Calculations on the reaction B-N + H2O → B-OH + H-N of one molecule with one B-N bond in a-SiBCN containing 8 at.% H (Si28B24N54C8H10 cell) (B bonded to 2 N and 1 C is attacked and N bonded to 1 B and 2 Si leaves, its back bonds at 109° and 114° to the one 1.46 Å bond chosen for a low TS) with transition-state theory on r²SCAN+rVV10 (remark: not checked against measurements; the glass is a bond-switching model; this glass's gap and easiest reactions may be those of defects; the attacked bond doesn't fully break; no tunnelling or back reaction) yield a log10 of the rate constant in s⁻¹ (once the molecule is beside the bond, 400 °C) of 5.7, a log10 of the rate per bond in s⁻¹ (in equilibrium with the gas at 1 bar, 400 °C) of 4.3, a log10 of the rate constant in s⁻¹ (once the molecule is beside the bond, 900 °C) of 8.1 and a log10 of the rate per bond in s⁻¹ (in equilibrium with the gas at 1 bar, 900 °C) of 4.7.